Calculated properties

- OH-terminated α-cristobalite SiO2(101) with 4.9 OH nm⁻² as single silanols, reaction O-H* + ZrCp(NMe2)3 → O-Zr(NMe2)3* + CpH (first ligand exchange), 1.63 nm² cell: RPBE//r²SCAN+rVV10 (remark: r2SCAN+rVV10 missed its lab check on barriers; a barrierless path may exist; a higher saddle may lie on the way; other bonds change too) E(TS) − E(adsorbed products) 1.54 eV